DFT results

Formula & Space group & System & Method & Result \\
\hline
Cu$_{6}$Si & Cmcm & (0 0 1)-oriented surface, slab: large & DFT-r2SCAN & hydrogen adsorption energy calculated with the r²SCAN functional 0.24 eV \\
Ag13Sb12O37 & R3 & - & DFT-r2SCAN & crystal density 6.86 g cm⁻³; signed distance to the hull of all other phases (positive above) 41 meV per atom; cohesive energy 3.87 eV atom⁻¹; N(E$_{F}$) 0.17 per eV per atom \\
Br$_{19}$Cs$_{18}$ & P-1 & - & r2SCAN+rVV10 & rigidity modulus 10 GPa; elastic modulus 25 GPa \\
Ni$_{11}$PtTi$_{4}$ & C2/m & element: Pt & DFT-r2SCAN & surface energy of the most stable facet and termination 2.05 J m⁻²; work function ϕ of the energetically favoured termination of the easiest-to-form crystal face 5.30 eV; proportion of platinum on the lowest-energy crystal face as viewed from above 40 % \\